Computed values

Task: estimate the HISS+SOC result for a 2D sheet of NaSnBr₃.
Answer: calculated width of the largest electronic gap close to EF 3.204 eV and calculated gap between the highest occupied and lowest unoccupied levels 3.204 eV

Q: What does MACE-MPA-0 (machine-learned potential) give for YZrGe (I4/mmm, #139)?
A: The Voigt–Reuss–Hill shear modulus is 44.64 GPa, the Young's modulus E in the Hill approximation is 111.0 GPa, the second-order elastic constant C11 is 115.6 GPa, the second-order elastic constant C12 is 62.71 GPa, the second-order elastic constant C13 is 41.73 GPa and the second-order elastic constant C33 is 126.4 GPa.

Task: estimate the PET-MAD-S 1.6 (machine-learned potential) result for BaLa₂Pt(112̄0) surface (R3̄m, #166) (4.2 Å film).
Answer: E_surf 0.66 J/m2

Q: What does DFT-PBEsol give for Ta2SiGe3 (Amm2)?
A: The N(E) within ~0.4 eV of EF is 0.279 states/eV per atom, the maximum zone-centre phonon frequency ω_max of the modelled cell is 294.6 cm^-1 and the ΔH_mix relative to TaGe₂ (I4/mmm) and TaSi₂ (I4/mmm) is 13.72 meV/atom.